Simulation summary

- tetragonal HfO2 in P42/nmc with Mo at 6.25% of the cation sites and cation vacancies at 3.12% of the cation sites for charge neutrality, cell and ions relaxed to zero stress, single Hf29Mo2O64 SQS cell: r²SCAN (remark: not checked against measurements; the tetragonal cell is distorted, and is tetragonal only on average) mean optical dielectric constant 4.82
- layered Al-doped Pca2₁ HfO2, Al on 12.5% of cation sites filling adjacent cation planes ⊥ b in turn, with compensating vacancies on 3.12% of O sites, Hf28Al4O62 cell at its equilibrium lattice parameters: r²SCAN (remark: not checked against measurements) mean optical dielectric constant 4.49
- vacancy-compensated Co-doped Pca2₁ HfO2, Co on 3.12% of cation sites and vacancies on 1.56% of O sites, cell and ions relaxed to zero stress, single Hf31CoO63 SQS cell: r2SCAN+rVV10 (remark: not checked against measurements) mean optical dielectric constant 4.72
- Ce-doped tetragonal Hf0.25Zr0.75O2 (P42/nmc) with 6.25% of the cation sites substituted, cell and ions relaxed to zero stress, single Zr23Hf7Ce2O64 SQS cell: HSE06 (remark: not checked against measurements) mean optical dielectric constant 4.74
- Pb-doped tetragonal (P42/nmc) HfO2 with Pb on 3.12% of cation sites and compensating vacancies on 1.56% of O sites, cell and ions relaxed to zero stress, single Hf31PbO63 SQS cell: HSE06 (remark: not checked against measurements; the tetragonal cell is distorted, and is tetragonal only on average) mean optical dielectric constant 4.48
- vacancy-compensated Tm-doped Pca2₁ ZrO2, Tm on 18.8% of cation sites and vacancies on 4.69% of O sites, cell and ions relaxed to zero stress, single Zr26Tm6O61 SQS cell: r2SCAN+rVV10 (remark: not checked against measurements; the polar phase is strongly distorted) mean optical dielectric constant 4.81
- monoclinic (P21/c) HfO2 with Sm on 18.8% of the cation sites and compensating vacancies on 4.69% of the O sites, stress-free, one quasi-random Hf26Sm6O61 cell: HSE06 (remark: not checked against measurements) mean optical dielectric constant 4.15
- Ca-doped tetragonal (P42/nmc) HfO2 with Ca on 6.25% of cation sites and compensating vacancies on 3.12% of O sites, epitaxially strained to the (001) plane of the polar phase at 0% biaxial strain, in its own lowest-energy orientation, single Hf30Ca2O62 SQS: r²SCAN (remark: not checked against measurements; the tetragonal cell is distorted, and is tetragonal only on average) mean optical dielectric constant 4.59